DFT-r2SCAN run on Ca3IrO6 [R-3] finished: valence band effective density of states N_v at 300 K = 8.4e+20 per cm³, valence-band separation E_v1 − E_v2 within the VBM spin channel = 0.00 eV, energy separation between the spin-up and spin-down valence-band maxima = 0.06 eV
r2SCAN+U run on MnV(PO4)2 [P1] finished: C44 = 58.1 GPa, C55 = 57.2 GPa, C66 = 46.2 GPa, C14 = -4.7 GPa, C15 = 1.4 GPa, C16 = 14.0 GPa